Within DFT (PBE), a sheet of W2MoReS8 (remark: doubtful: it includes the strain energy of another functional's geometry) is found to have an E_form of -0.69 eV atom⁻¹.

Zr2Pt2Si3Ge in Pmm2 was studied in DFT (PBE) (remark: doubtful: it includes the strain energy of another functional's geometry), where its E_form equals -0.63 eV atom⁻¹.